First-principles data

Task: estimate the MACE-MPA-0 (machine-learned potential) result for tetragonal TaAsS (space group P4/nmm).
Answer: mean atomic volume 16.5 Å^3/atom